DFT results

We ran DFT (r2SCAN) on monoclinic CaMgIn$_{4}$O$_{8}$ (space group Pm) (remark: doubtful: the cell and its end members may not have kept one structure) and found that its enthalpy of mixing ΔH$_{mix}$ from the P21/m end members CaIn$_{2}$O$_{4}$ and MgIn$_{2}$O$_{4}$ is 46.08 meV/atom.